Computed values

Crystal, Symmetry, Case, Functional, Result, observed
Cd2ZnI6, Cm, -, r²SCAN, ρ 5.21 g cm⁻³; energy relative to the most stable decomposition products 57 meV/atom; atomisation energy per atom 1.90 eV/atom, -
FeNi8, Cmmm, -, r²SCAN, formation energy per atom -0.06 eV/atom, -
Na2GdYSe4, R-3m, "gap: HSE06, wavelength: 193, period: 100, width: 30, height: 150", "r2SCAN with the gap of HSE06, with independent particles", optical constant n of the film at a wavelength of 193 nm 2.55; film extinction coefficient at 193 nm 1.62, -
Cs2Te2S, Cc, (010) surface, r2SCAN+rVV10, E_surf 0.25 J m⁻², -
MgCdGe2As4, I-4, -, r2SCAN+rVV10, G 30 GPa; Young modulus 77 GPa, -
InSbSeS2, Pnma, -, r2SCAN+rVV10, formation energy per atom -0.53 eV/atom, -
baddeleyite-type NbON, -, temperature: 300, Boltzmann equation in r2SCAN, "r²SCAN-calculated mean κph at 300 K 19.3 W/(m·K); worst-direction phonon thermal conductivity kph at 300 K (Boltzmann transport, r2SCAN) 18.16 W/(m·K); lattice thermal conductivity anisotropy ratio κ_max/κ_min at 300 K (BTE, r2SCAN) 1.10; r2SCAN Boltzmann-equation mean phonon linewidth relative to frequency at 300 K 1.03 %; r2SCAN BTE coherent share of κ_lat at 300 K 2.02 %", -
Sc4Sb3Te, Cmmm, -, r2SCAN+rVV10, compression modulus 72 GPa, -
AlSbAs2, Pnma, -, r2SCAN+rVV10, formation energy per atom -0.21 eV/atom, -
Hg3MoO6, Ia-3, -, r2SCAN+U, atomic volume 15.6 Å³ per atom, -
PbSb2S4, Pnma, -, r²SCAN, ρ 5.51 g cm⁻³; energy relative to the most stable decomposition products 59 meV/atom; atomisation energy per atom 3.16 eV/atom, "PbSb2S4 (zinckenite, P63): density 5.16 g/cm³ (natural mineral, specific gravity)"
CdZnInOF5, Cmm2, -, r2SCAN+rVV10, splitting between the lowest and next conduction bands at the conduction band minimum 2.61 eV; minimum energy spacing between the highest and second-highest valence bands near the band edge 0.36 eV; effective hole mass mh* along the direction of smallest mass 1.96 m₀; magnitude of the exchange splitting of the valence band edge 0.00 eV; splitting between the top two valence bands at the VBM 0.44 eV, -